bare (110) face of NiAl, C atom (in a molecule with no bond to the surface; bonded to 3 H and C; one of 2 alike) of intact adsorbed Ru(EtCp)2, coverage 1.08 per nm²; PBEsol ΔSCF on r2SCAN+rVV10 geometries (remark: not checked against measurements; the hole is probably overscreened in this small cell); core-level C 1s binding-energy shift (relative to C bonded to 3 H and C in gaseous Ru(EtCp)2, after adding the adsorbate-free surface's work function): -0.92 eV
interstitial O near the a-HfO$_{2}$/a-InGaZnO$_{4}$ interface, 0.5 Å into the amorphous HfO2 from interface 1, bonded to 1 O + 1 Zn at charge +2, bonded to 1 Hf + 1 In + 1 Zn at charge -2; HSE (remark: one site in one model; its depth differs with its charge; this method missed its lab check); isotropic O-17 hyperfine coupling of the atom with the most spin (charge state -1): -57.0 MHz
the reaction Ir(cod)* → Ir(cyclo[CCH2CH2CHCHCH2CH2CH])* + H* on Si-terminated IrSi(011) (axes b < a < c), cod: 1,5-cyclooctadiene; optB88-vdW//rev-vdW-DF2 (remark: this method puts whole depositions too far uphill); reaction energy (each species adsorbed separately): 0.48 eV
α-cristobalite SiO2(101) with 4.9 single silanols per nm², C atom (in C7H19HfN2O; bonded to 3 H and C; one of 2 alike) of the adsorbed product of the step O-Hf(NEtMe)3* + MeOH → O-Hf(NEtMe)2(OMe)* + HNEtMe (earlier: Hf(NEtMe)4 binds at O-H and loses NEtMe as HNEtMe), coverage 0.61 per nm²; PBEsol ΔSCF on r2SCAN+rVV10 geometries (remark: its lab check passed, but had no case like this; the product may have lower forms); core-level C 1s binding energy (from the vacuum level of the adsorbate-free surface, calibrated to one measured line): 289.64 eV
SiH$_{3}$O⁺ (rearranged) + O + 2e⁻ channel in the electron ionization of gas-phase SiH$_{3}$OO, parent molecule: silylperoxyl radical; CCSD(T)//ωB97X-D3(BJ) (remark: not checked against measurements); thermochemical threshold energy at 0 K: 8.74 eV
a-InGaZnO$_{4}$, Ga atom (bonded to 4 O; 3.84 Å from the defect) at interstitial H (charge -1; as H on metal; nearest metals Zn at 1.7 Å, In at 2.1 Å, Zn at 2.9 Å, Ga at 3.0 Å and In at 3.2 Å); r²SCAN (remark: not checked against measurements; a learned potential made the glass; usually not the lowest form at this charge; includes a lasting rearrangement of the glass; without the cell's charged background, about 0.2 eV higher per unit of positive charge; with the core hole its sign may differ); initial-state Ga 1s binding-energy shift (relative to its element's mean in the defect-free film): 0.21 eV; initial-state Ga 1s binding-energy shift (relative to the same atom without the defect): 0.12 eV
β-Ga2O3 (C2/m) with Ta on 2.5% of the Ga sites (9.5×10²⁰ cm⁻³), periodic array of neutral dopants, site beside 6 O, at the undoped r2SCAN lattice, no spin-orbit coupling; LAK on r2SCAN geometries (remark: the same calculation in HSE06 missed its lab check); optical effective mass along a (undoped host with as many electrons in rigid bands): 0.436 m_e; optical effective mass along b (undoped host with as many electrons in rigid bands): 0.425 m_e; optical effective mass normal to a and b (undoped host with as many electrons in rigid bands): 0.419 m_e
amorphous Si3N4 with 4.3 F and 4.3 NH per nm², reaction N-H* + HfCp(NMe2)3 → N-Hf(C5H5)(NMe2)2* + HNMe2 (HfCp(NMe2)3 = (cyclopentadienyl)tris(dimethylamido)hafnium), 1.16 nm² cell; ωB97M-V//r2SCAN+rVV10 (remark: r2SCAN+rVV10 missed its lab check on barriers; crowded by its periodic images; its edge-sharing tetrahedra may be unusually reactive; one patch of a glass that a learned potential made; other bonds change too; the slab has a lower form); transition-state energy (relative to the separated reactants): -0.57 eV
electron-impact ion-pair formation of Sb⁺ and Br⁻ from gas-phase SbBr; PBE0-D3(BJ)//ωB97X-D3(BJ) (remark: not checked against measurements; an atom's spin-orbit lowering may be too small); thermochemical threshold energy at 0 K: 8.19 eV
Ni/Si-terminated NiSi(010) with one Ni atom 0.1 Å below the surface replaced by Ru, axes b < a < c; r2SCAN+rVV10 on rescaled rev-vdW-DF2 geometries (remark: the same calculation in rev-vdW-DF2 missed its lab check on pure metals); substitution energy (Ru taken from solid Ru, Ni returned to ferromagnetic solid Ni): 0.26 eV; segregation energy (from the like site 5.0 Å deep, negative if this site is favored): 0.20 eV
cyclo[C(CH2CH2)CHCHCHCH] adsorbed on Ru(10-11); RPBE//rev-vdW-DF2 (remark: the same calculation in rev-vdW-DF2 missed its lab check); formation energy (against CH4(g) and H2(g)): 7.51 eV
germanium (Ge), interstitial Mg atom, charge +2, no free-carrier scattering, 1e20 defects/cm³; PBEsol (partly with r2SCAN force constants) + T-matrix and Boltzmann transport (remark: the same calculation in r2SCAN missed its lab check on dopants that give free carriers; the host's gap nearly or wholly closes in this functional); lattice thermal conductivity at 200 K: 62.5 W/(m K); lattice thermal conductivity at 400 K: 30.8 W/(m K); lattice thermal conductivity at 600 K: 20.0 W/(m K)
cubic ruthenium aluminide (RuAl) (Pm$\bar{3}$m), freestanding NW (wire axis ∥ [100], D = 1.84 nm), 60 atoms per repeat, as Al30Ru30; r²SCAN; share of the bulk's bonds lost in the ideal cut (bonds of up to 3.1 Å): 14 %; share of undercoordinated atoms in the ideal cut: 47 %
aqueous-phase reaction of F⁻ with SiH$_{2}$F-SiH$_{3}$ (Si cluster model) that breaks the Si-Si bond, 3 further explicit waters, etchant at 1 mol/L, associative path; PBE0-D3(BJ)/SMD//B3LYP-D4 (remark: this method missed its lab check); Gibbs energy of the reactant complex relative to the separated reactants (25 °C): 29.5 kJ/mol; Gibbs energy of the first intermediate relative to the separated reactants (adduct, 25 °C): 5.3 kJ/mol; Gibbs energy of the second transition state relative to the separated reactants (Si-Si breaks, 25 °C): 65.1 kJ/mol; Gibbs energy of the second intermediate relative to the separated reactants (with the bond broken and a new group on the center, 25 °C): 59.5 kJ/mol; Gibbs energy of the third intermediate relative to the separated reactants (with the bond broken and a new group on the center, 25 °C): 51.6 kJ/mol; Gibbs energy of the fourth transition state relative to the separated reactants (2 H transfers, 25 °C): 51.9 kJ/mol
gas-phase formation of the bare Y⁺ ion via e⁻ + Y(NH$_{2}$) → Y⁺ + NH$_{2}$ + 2e⁻; B2GP-PLYP-D3(BJ)//ωB97X-D3(BJ) (remark: not checked against measurements; a ground state's spin is unsure); thermochemical threshold energy at 0 K: 10.44 eV
hexagonal Au$_{2}$Nb (P6/mmm); RPBE (remark: not checked against measurements; the lattice has imaginary phonons at 295 K in one or more functionals); electron-phonon coupling constant λ: 0.312; transport electron-phonon coupling constant λ_tr (along a): 0.230; transport electron-phonon coupling constant λ_tr (along c): 0.793; logarithmic average phonon energy ω_log: 13.0 meV
o-hafnia (Pca2$_{1}$), missing Hf atom, net spin 1 μB at charge -1 and 0 μB at charge -2; HISS (remark: from an extrapolated curve; such barriers missed their lab check, and real ones can be far lower); classical capture barrier from the configuration-coordinate curves (hole capture at charge -2): 0.11 eV
SiF$_{2}$N(CH$_{3}$)$_{2}$_ads → SiFN(CH$_{3}$)$_{2}$_ads + F_ads on silicon-terminated CoSi$_{2}$(111); harmonic transition-state theory on RPBE//rev-vdW-DF2; log10 of the forward rate constant in s⁻¹ (200 °C): 3.5; log10 of the forward rate constant in s⁻¹ (300 °C): 5.2; log10 of the forward rate constant in s⁻¹ (400 °C): 6.4; log10 of the backward rate constant in s⁻¹ (300 °C, per site at unit coverages): 11.1
bare Mo(110) facet, reaction Co(C5H5)(CO)* → Co(C5H5)* + CO* (further dissociation; following CoCp(CO)2 → Co(C5H5)(CO)* + CO*; the grafted Co is bonded to three Mo of the surface), 1.12 nm² cell; r2SCAN+rVV10 (remark: not checked against measurements); activation barrier: 0.30 eV; reverse barrier: 0.05 eV
Li7Ge2 (Cmmm), r2SCAN structure, axes c < a < b; HSE; product ρλ of resistivity and mean free path (constant mean free path, along a): 60.8 ×10⁻¹⁶ Ω m²; product ρλ of resistivity and mean free path (constant mean free path, along b): 165 ×10⁻¹⁶ Ω m²; product ρλ of resistivity and mean free path (constant mean free path, along c): 26.8 ×10⁻¹⁶ Ω m²; product ρλ of resistivity and mean free path (constant mean free path, from the conductivity's mean over directions): 50.2 ×10⁻¹⁶ Ω m²
SiH$_{2}$I$_{2}$ adsorbed on AlN(0001) with NH$_{2}$ on 3/4 of the top Al atoms and NH$_{3}$ on the remaining 1/4, coverage 1.00 per nm², intact; r2SCAN+rVV10 (remark: the slab has an unscreened polarization field); net Bader charge on the adsorbate: 0.02 e; vacuum level shift on adsorption: -0.02 eV
layered perovskite Sr$_{4}$Ti$_{3}$O$_{10}$ (Ruddlesden-Popper) with 1 La in place of Sr and 1 Al in place of Ti for every 2 formula units, lowest arrangement found, stress-free, space group C2, the ideal Ruddlesden-Popper cell's axes a ≤ b, single domain at 0 K and fixed strain; r2SCAN+rVV10 with PBEsol's Born charges and ε∞ (remark: this method missed its lab check; the soft mode is very sensitive to the pseudopotentials); permittivity between fields of ±1 MV/cm (along a): 103; polarization induced by 1 MV/cm (along a): 9.00 μC/cm²; energy density stored at 1 MV/cm (along a): 3.82 J/cm³
(0001)-oriented wurtzite Al$_{0.67}$Sc$_{0.33}$N between short-circuited silicon-terminated NiSi$_{2}$(111) electrodes, 8 cation planes thick, ordered alloy with zigzag chains of the rarer cation, fluorite-type NiSi2 strained to fit the film, abrupt single-domain model, polarized from bottom to top, with one N moved from the film's outermost layer into the electrode at the bottom interface, one per 83 Å², neutral cell, planes counted from the interface that the polarization points away from; r2SCAN+rVV10 (remark: not checked against measurements; an electrode reconstructed; the defect is spread over several sites); defect-induced band shift relative to the Fermi level in cation plane 1: -0.15 eV; defect-induced band shift relative to the Fermi level in cation plane 2: -0.08 eV; defect-induced band shift relative to the Fermi level in cation plane 3: -0.05 eV; defect-induced band shift relative to the Fermi level in cation plane 4: -0.05 eV; defect-induced band shift relative to the Fermi level in cation plane 5: -0.04 eV; defect-induced band shift relative to the Fermi level in cation plane 6: -0.02 eV
H-passivated Si(001)-(2×1) with rebonded SB step edges, reaction H* + H* → H2(g) (recombinative desorption) at the two atoms of the upper terrace's last dimer (Si-H and Si-H), 4.73 nm² cell; RPBE//r2SCAN+rVV10 (remark: r2SCAN+rVV10 missed its lab check on barriers; a bare dimer is flat rather than buckled in some state); activation barrier: 2.44 eV; reverse barrier (from the adsorbed products): 0.64 eV